Calculated properties

Compound; Symmetry; System; Method; Result
As1 S2 Sb2; C2/m, monoclinic; (100)-plane biaxial strain: +3%; HSE06+D3; "distance from As to its farthest first-shell neighbor 2.704 Å; relative change in the (100) interplanar spacing -1.618 %"
Cu2 Ru1 Sc4 Zn1; R3̄m, rhombohedral; -; DFT (r2SCAN); density of electronic states g(E) within roughly 0.2 eV on either side of the Fermi level 0.633 states/eV per atom